Computed values

the gas-phase dissociative ionization e⁻ + ZrCpMe3 → ZrCpMe2 + CH3⁺ + 2 e⁻ by ωB97M-V//ωB97X-D3(BJ) (remark: not checked against measurements) -> thermochemical threshold energy at 0 K 12.83 eV
O vacancy near the interface of orthorhombic Hf0.5Zr0.5O2(100) on amorphous SiO2, at a depth of 3.0 Å in amorphous SiO2 from interface 1, 2-fold coordinated by Si by HSE06 (remark: one site in one model; this method missed its lab check) -> effective correlation energy U (charge +1) -0.94 eV
initially clean monoclinic ZrO2(-111) with 3.0 HF per nm² adsorbed, reaction HF(g) → HF(surface, split or whole), in-plane supercell area: 1.33 nm2 by RPBE//r2SCAN+rVV10 (remark: not checked against measurements; a rebuilt layer, which a real surface needn't reach) -> mean reaction energy (from zero up to this coverage) -1.27 eV, mean reaction energy (from 1.5 per nm² up to this coverage) -1.24 eV
amorphous AlN, one Ne atom by r2SCAN+rVV10 (remark: not checked against measurements; a learned potential made the glass; in some cells counted from a lower form of the glass) -> barrier to diffusion (highest point of the easiest path through the glass, relative to the lowest site, median over 5 cells) 2.78 eV, barrier to diffusion with zero-point energy (highest point of the easiest path through the glass, relative to the lowest site, median over 5 cells) 2.80 eV
isolated Bi atom on substrate-free 1H-WS2 single layer with a same-side S vacancy pair on nearest-neighbour sites of the upper face, as adsorbed, incident from above by r2SCAN+rVV10 -> Bader charge of Bi 0.24 e, Hirshfeld moment of Bi 0.23 μB, net spin moment 1 μB, shortest Bi-W distance 2.83 Å
amorphous InGaZnO4 (cooled at 270 K/ps), O atom (bonded to 1 In and 2 Ga; 2.46 Å from the defect) at interstitial H (charge -1; as H on metal; nearest metals Ga at 1.7 Å, In at 2.3 Å, Ga at 2.5 Å, Ga at 2.6 Å and Zn at 3.1 Å) by r2SCAN (remark: not checked against measurements; a learned potential made the glass; usually not the lowest form at this charge; without the cell's charged background, about 0.2 eV higher per unit of positive charge; with the core hole its sign may differ) -> initial-state O 1s binding-energy shift (relative to its element's mean in the defect-free film) 0.13 eV, initial-state O 1s binding-energy shift (relative to the same atom without the defect) -0.28 eV
amorphous indium zinc oxide with an atomic In:Zn ratio of 5:1, O atom (neighbours In at 2.13 Å (which has 4 O), In at 2.13 Å (5 O), In at 2.30 Å (4 O), In at 2.45 Å (6 O); 2.48 Å from the defect) at an O vacancy (charge +1; the missing O was bonded to 3 In and 1 Zn; nearest metals In at 1.7 Å, Zn at 2.4 Å, In at 2.7 Å, In at 2.9 Å and In at 2.9 Å) by r2SCAN (remark: not checked against measurements; a learned potential made the glass; it may ionize in a larger cell; this form is never the stable one in HSE06) -> isotropic ¹⁷O hyperfine coupling -106 MHz, principal ¹⁷O hyperfine value (smallest in size) -96.0 MHz, principal ¹⁷O hyperfine value (middle in size) -97.0 MHz, principal ¹⁷O hyperfine value (largest in size) -125 MHz
amorphous In-Zn oxide (In:Zn = 1:5), O atom (bonded to 4 Zn; 3.04 Å from the defect) at interstitial H (charge -1; as a hydroxyl; nearest metals In at 2.3 Å, Zn at 2.4 Å, Zn at 2.5 Å, Zn at 2.5 Å and Zn at 2.6 Å) by r2SCAN (remark: such values missed their lab check; a learned potential made the glass; metals trap two of the electrons, and in HSE06 such forms are almost never as stable as charge +1) -> quadrupole coupling C_Q of ¹⁷O -2.66 MHz, field-gradient asymmetry η 0.76
monoclinic hafnia in P21/c, #14, substitutional selenium impurity at the oxygen site, on O bonded to 3 Hf at 2.08 Å on average, magnetization 0 μB per cell at charge +6 and 1 μB per cell at charge +5, not the lowest-energy form at charge +5 by DD-r2SCAN (remark: it has rearranged away from the named sites; one charge is never the lowest (negative U); an unsure charge correction; such values missed their lab check) -> relaxation energy (charge +6, from the geometry of charge +5) 2.23 eV, Huang Rhys factor (charge +6, from the geometry of charge +5) 44, effective phonon energy (charge +6, along the +6/+5 configuration coordinate) 48 meV, relaxation energy (charge +5, from the geometry of charge +6) 1.55 eV, Huang Rhys factor (charge +5, from the geometry of charge +6) 60, effective phonon energy (charge +5, along the +6/+5 configuration coordinate) 22 meV
one fluorine atom introduced into the amorphous Mo2C structure, average over simulation cells, lowest-energy site half occupied, in equilibrium with F2 treated as an ideal gas by PBEsol on rescaled r2SCAN geometries (remark: not checked against measurements; a most stable site has a host atom moved to another place, and a lower one may have been missed; a site's energy may be too low, if the glass itself settled; a learned potential made the glass) -> log10 of the gas pressure in bar (25 °C) -44.4, log10 of the gas pressure in bar (100 °C) -33.8, log10 of the gas pressure in bar (400 °C) -15.0
hydroxylated rutile SnO2(110), with 4.7 terminal OH and 4.7 bridging OH per nm², inhibitor layer of (dimethylamino)trimethylsilane (bound by SiMe3(NMe2) + H* → SiC3H9* + C2H7N), 1.29 nm² cell by ωB97M-V//r2SCAN+rVV10 (remark: r2SCAN+rVV10 missed its lab check on layers' densities and losses; this layer may not form) -> reaction energy per added molecule (from 0 to 0.8 per nm²) -0.83 eV, reaction energy per added molecule (from 0.8 to 1.6 per nm²) -0.89 eV, reaction energy per added molecule (from 1.6 to 2.3 per nm²) -0.97 eV, reaction energy per added molecule (from 2.3 to 3.1 per nm²) 0.20 eV
amorphous multicomponent oxide with In, Ga and Zn cations in a mole ratio of 2:2:1, Ga atom (with a share of the trapped electrons; neighbours O at 1.90, 1.94 and 1.98 Å; nearest metal In at 2.64 Å; 3.4 Å from the defect) at interstitial H (charge -1; as a hydroxyl; nearest metals Zn at 2.3 Å, Ga at 2.4 Å, Ga at 2.4 Å, In at 2.8 Å and In at 2.9 Å) by HSE06 ΔSCF on r2SCAN geometries (remark: not checked against measurements; a learned potential made the glass; it may ionize in a larger cell; metals trap two of the electrons, and in HSE06 such forms are almost never as stable as charge +1; without the cell's charged background, about 0.2 eV higher per unit of positive charge) -> core-level Ga 2p binding-energy shift (relative to its element's mean in the defect-free film) -0.60 eV
amorphous multicomponent oxide with In, Ga and Zn cations in a mole ratio of 1:1:4, O atom (bonded to 2 In and 2 Zn at 2.08 to 2.18 Å), melt-quench model no. 2, without defects by r2SCAN (remark: such values missed their lab check; a learned potential made the glass; the sign means little, as η is near 1) -> quadrupole coupling C_Q of ¹⁷O 2.11 MHz, field-gradient asymmetry η 0.98
t-ZrO2:Gd (P42/nmc) with 6.25% Gd on the cation sublattice and 1.56% charge-compensating V_O on the O sublattice, epitaxial constraint: polar phase (001), biaxial strain +3%, orientation of lowest energy for this phase, 1 SQS, Zr30Gd2O63 by r2SCAN+rVV10 (remark: the tetragonal cell is distorted, and is tetragonal only on average) -> effective coordination number of Gd 7.5, mean bond length of Gd 2.373 Å, effective coordination number of Zr 6.0, mean bond length of Zr 2.131 Å, effective coordination number of O 3.1, mean bond length of O 2.141 Å
gaseous Ti(SH)2, name: bis(sulfanyl)titanium by binary-encounter-Bethe (BEB) theory on Hartree-Fock orbitals with an ωB97M-V threshold (remark: not checked against measurements; Hartree-Fock's electronic state may differ from DFT's) -> electron-impact ionization rate coefficient (Maxwellian electrons, kT = 2 eV) 6.7e-16 m³/s, electron-impact ionization rate coefficient (Maxwellian electrons, kT = 3 eV) 4.5e-15 m³/s, electron-impact ionization rate coefficient (Maxwellian electrons, kT = 5 eV) 2.4e-14 m³/s, electron-impact ionization rate coefficient (Maxwellian electrons, kT = 10 eV) 1.1e-13 m³/s
h-BN in P63/mmc, vacancy of B next to a vacancy of N, at the measured lattice, charge -1, spin 1/2, about C2v symmetry by r2SCAN on HSE06 geometries -> net spin on all the B atoms 0.01 electrons, net spin on all the N atoms 0.99 electrons